Computed values

When a vacuum-separated ZrO$_{2}$ (101) slab containing 8 cation planes and constructed from the non-centrosymmetric orthorhombic structure (space group Pca2_1) (polar axis along c, N-for-O substitution on the positive face and H⁺ adsorption on the negative face, 1 of each per 37 Å² cell) is calculated with r²SCAN+rVV10 (remark: not checked against measurements; the bare film is only metastable; sensitive to the arrangement of H), the ionisation energy minus that of the adsorbate-free film (taken from the bulk valence band edge, mean of both sides) is -0.54 eV.
When a vacuum-separated Hf$_{0.5}$Zr$_{0.5}$O$_{2}$ (101) slab containing 8 cation planes and constructed from the non-centrosymmetric orthorhombic structure (space group Pca2_1) (polar direction c, Hf/Zr/Hf/Zr plane sequence, each surface loses 1 O per 37 Å² cell and gains 2 F per O lost) is calculated with HSE06 on r²SCAN+rVV10 geometries (remark: not checked against measurements; the bare film is only metastable; it may have no barrier to the lower form; only metastable), the ionisation energy minus that of the adsorbate-free film (taken from the bulk valence band edge, mean of both sides) is 1.87 eV.